Task: estimate the DFT-r2SCAN result for trigonal BaGa₃Au₂ (space group No. 164) (remark: doubtful: the cell and its end members may not have kept one structure).
Answer: energy of mixing ΔE_mix (reference states: BaGa₅ and BaAu₅, both in space group P6/mmm) -127.4 meV/atom